Computed values

When the vapor-phase conversion of YCl3 and BH3 into YHCl2 and BH2Cl by exchange of ligands is calculated with collision-limit rate theory on PW6B95-D3(BJ)//ωB97X-D3(BJ) (remark: not checked against measurements; no saddle was found, and the real rate may be far lower; the pair may be trapped as a complex), the log10 k∞ at 100 °C (upper limit, k∞ in cm³ molecule⁻¹ s⁻¹) is -26.4, the log10 k∞ at 200 °C (upper limit, k∞ in cm³ molecule⁻¹ s⁻¹) is -22.4, the log10 k∞ at 300 °C (upper limit, k∞ in cm³ molecule⁻¹ s⁻¹) is -19.8 and the log10 k∞ at 400 °C (upper limit, k∞ in cm³ molecule⁻¹ s⁻¹) is -17.9.

When the vapor-phase conversion of HfF4 and BH3 into HfHF3 and BH2F by exchange of ligands is calculated with collision-limit rate theory on PBE0-D3(BJ)//ωB97X-D3(BJ) (remark: not checked against measurements; no saddle was found, and the real rate may be far lower), the log10 k∞ at 100 °C (upper limit, k∞ in cm³ molecule⁻¹ s⁻¹) is -16.8, the log10 k∞ at 200 °C (upper limit, k∞ in cm³ molecule⁻¹ s⁻¹) is -14.9, the log10 k∞ at 300 °C (upper limit, k∞ in cm³ molecule⁻¹ s⁻¹) is -13.7 and the log10 k∞ at 400 °C (upper limit, k∞ in cm³ molecule⁻¹ s⁻¹) is -12.9.

When the vapor-phase conversion of ZrF4 and Al(CH3)2Cl into ZrClF3 and Al(CH3)2F by exchange of ligands is calculated with collision-limit rate theory on r2SCAN-D4//ωB97X-D3(BJ) (remark: not checked against measurements; no saddle was found, and the real rate may be far lower; the pair may be trapped as a complex), the log10 k∞ at 100 °C (upper limit, k∞ in cm³ molecule⁻¹ s⁻¹) is -9.6, the log10 k∞ at 200 °C (upper limit, k∞ in cm³ molecule⁻¹ s⁻¹) is -9.6, the log10 k∞ at 300 °C (upper limit, k∞ in cm³ molecule⁻¹ s⁻¹) is -9.5 and the log10 k∞ at 400 °C (upper limit, k∞ in cm³ molecule⁻¹ s⁻¹) is -9.5.

We ran collision theory for hard spheres 5 Å across on gas-phase abstraction from NbBr5 by SiCl3 to form NbBr4 and SiBrCl3 (remark: not checked against measurements; no saddle was found, and the real rate may be far lower) and found that its log10 k∞ at 100 °C (upper limit, k∞ in cm³ molecule⁻¹ s⁻¹) is -9.7, its log10 k∞ at 200 °C (upper limit, k∞ in cm³ molecule⁻¹ s⁻¹) is -9.6, its log10 k∞ at 300 °C (upper limit, k∞ in cm³ molecule⁻¹ s⁻¹) is -9.6 and its log10 k∞ at 400 °C (upper limit, k∞ in cm³ molecule⁻¹ s⁻¹) is -9.5.

We ran collision-limit rate theory on ωB97M-V//ωB97X-D3(BJ) on the vapor-phase conversion of NbBr5 and BH3 into NbHBr4 and BH2Br by exchange of ligands (remark: not checked against measurements; no saddle was found, and the real rate may be far lower) and found that its log10 k∞ at 100 °C (upper limit, k∞ in cm³ molecule⁻¹ s⁻¹) is -9.2, its log10 k∞ at 200 °C (upper limit, k∞ in cm³ molecule⁻¹ s⁻¹) is -9.2, its log10 k∞ at 300 °C (upper limit, k∞ in cm³ molecule⁻¹ s⁻¹) is -9.1 and its log10 k∞ at 400 °C (upper limit, k∞ in cm³ molecule⁻¹ s⁻¹) is -9.1.

When the protonolysis channel of the gas-phase RhCl(CO)2 + HN(CH3)2 reaction leading to Rh(N(CH3)2)(CO)2 + HCl is calculated with collision-limit rate theory on ωB97M-V//ωB97X-D3(BJ) (remark: this method missed its lab check on rates; no saddle was found, and the real rate may be far lower; the pair may be trapped as a complex), the log10 k∞ at 100 °C (upper limit, k∞ in cm³ molecule⁻¹ s⁻¹) is -21.3, the log10 k∞ at 200 °C (upper limit, k∞ in cm³ molecule⁻¹ s⁻¹) is -19.1, the log10 k∞ at 300 °C (upper limit, k∞ in cm³ molecule⁻¹ s⁻¹) is -17.6 and the log10 k∞ at 400 °C (upper limit, k∞ in cm³ molecule⁻¹ s⁻¹) is -16.6.

We ran collision-limit rate theory on CCSD(T)//ωB97X-D3(BJ) on the gas-phase ligand exchange ZrF4 + AlH(CH3)2 → ZrHF3 + Al(CH3)2F (remark: not checked against measurements; no saddle was found, and the real rate may be far lower; the pair may be trapped as a complex) and found that its log10 k∞ at 100 °C (upper limit, k∞ in cm³ molecule⁻¹ s⁻¹) is -12.0, its log10 k∞ at 200 °C (upper limit, k∞ in cm³ molecule⁻¹ s⁻¹) is -11.3, its log10 k∞ at 300 °C (upper limit, k∞ in cm³ molecule⁻¹ s⁻¹) is -10.8 and its log10 k∞ at 400 °C (upper limit, k∞ in cm³ molecule⁻¹ s⁻¹) is -10.5.

We ran collision-limit rate theory on r2SCAN-D4//ωB97X-D3(BJ) on the gas-phase reaction ZnCl2 + CH3OH → Zn(CH3O)Cl + HCl (remark: the same calculation in ωB97M-V missed its lab check on rates; no saddle was found, and the real rate may be far lower) and found that its log10 k∞ at 100 °C (upper limit, k∞ in cm³ molecule⁻¹ s⁻¹) is -21.8, its log10 k∞ at 200 °C (upper limit, k∞ in cm³ molecule⁻¹ s⁻¹) is -19.1, its log10 k∞ at 300 °C (upper limit, k∞ in cm³ molecule⁻¹ s⁻¹) is -17.3 and its log10 k∞ at 400 °C (upper limit, k∞ in cm³ molecule⁻¹ s⁻¹) is -16.1.